Calculated properties

r2SCAN run on ThBi (#221) finished: theoretical density = 11.85 g cm⁻³, signed distance to the hull of all other phases (positive above) = 87 meV/atom, cohesive energy per atom = 4.77 eV atom⁻¹, D(EF) = 0.52 per eV per atom